ωB97X-D3(BJ) run on gaseous Si(SH)4⁺, doublet, cation of: tetrakis(sulfanyl)silane finished: minimum Si–S distance between central atom and ligand = 2.072 Å, maximum centre-to-ligand Si–S distance = 2.168 Å, smallest S–Si–S valence angle = 82 °, θ_max(S–Si–S) = 121 °